First-principles data

r2SCAN predicts that a Cu-on-Ni substitution (Cu(Ni)) in Sc3NiAu2 (P4/mmm) (site fraction 1/4) has a substitution energy E_sub of 0.4 eV. vdW-DF-C09 gives a Te-on-S substitution (Te(S)) (site 2 of 4) in a sheet of TaMo3S4Se4 (site fraction 1/12) (remark: doubtful: it includes the strain energy of another functional's geometry) a substitution energy E_sub of 1.6 eV. SevenNet-l3i5 (machine-learned potential) gives Zr substituting for Y in Y2TaPt9 (P4/mmm) (1 in 4) a substitution energy E_sub of 0.0 eV. HSE06 predicts that Hg substituting for Zn (site 1 of 4) in Cd2Zn4S3Se3 (Pm) (1 in 8) (remark: doubtful: it includes the strain energy of another functional's geometry) has a substitution energy E_sub of 1.3 eV. HSE06 gives an In-on-Ge substitution (In(Ge)) in germanium disulfide (I-42d) (site fraction 1/16) a substitution energy E_sub of 1.3 eV. LDA gives a Te-on-Sb substitution (Te(Sb)) in GaAl3Sb4 (I-42m) (site fraction 1/20) (remark: doubtful: it includes the strain energy of another functional's geometry) a substitution energy E_sub of 0.3 eV. HSE06+D3(BJ) predicts that a Cl-on-S substitution (Cl(S)) (next to 2 Mo and 1 V) in ZrMo2VS8 (Pmm2) (site fraction 1/16) (remark: doubtful: it includes the strain energy of another functional's geometry) has a substitution energy E_sub of -0.3 eV. PBEsol predicts that a Ga-on-Zn substitution (Ga(Zn)) (site 1 of 2) in CdZn2Se3 (P3m1) (site fraction 1/8) has a substitution energy E_sub of 1.0 eV. r2SCAN gives an In-on-Sc substitution (In(Sc)) (site 2 of 2) in Sc2AlN3 (Pmmn) (site fraction 1/16) a substitution energy E_sub of 4.9 eV. r2SCAN gives an O-on-C substitution (O(C)) (site 1 of 2) in Ti2CN (P-1) (site fraction 1/6) a substitution energy E_sub of -3.5 eV. HSE06 predicts that a Ni-on-vanadium substitution (Ni(V)) in SrVO2H (P4/mmm) (site fraction 1/8) (remark: doubtful: it includes the strain energy of another functional's geometry) has a substitution energy E_sub of 3.2 eV. r2SCAN predicts that a Pb-on-Ag substitution (Pb(Ag)) in Ag3AuSe2 (R32) (site fraction 1/12) has a substitution energy E_sub of 0.4 eV. r²SCAN+rVV10 predicts that a Pb-on-In substitution (Pb(In)) (site 1 of 4) in In4GaAl2N7 (Cm) (site fraction 1/8) (remark: doubtful: it includes the strain energy of another functional's geometry) has a substitution energy E_sub of 2.5 eV. r²SCAN+D3(BJ) gives an In-on-Sn substitution (In(Sn)) (site 3 of 4) in TaSn4S7Se3 (P3m1) (site fraction 1/12) a substitution energy E_sub of 0.2 eV. MACE-MPA-0 (machine-learned potential) predicts that Sb substituting for Ge (next to 3 Ge and 1 Sn) in Sn3Ge2 (Cm) (1 in 12) has a substitution energy E_sub of 0.1 eV. LDA gives a Hf-on-Zr substitution (Hf(Zr)) in ZrRh3Zn2 (P-3m1) (site fraction 1/6) (remark: doubtful: it includes the strain energy of another functional's geometry) a substitution energy E_sub of -0.3 eV.